At the DFT-r2SCAN level, amorphous In-Hf-Zn oxide (In:Hf:Zn = 3:1:2) (remark: a learned potential made the glass; not checked against measurements; sensitive to soft modes) shows an ionic part of the static dielectric constant of 13.2.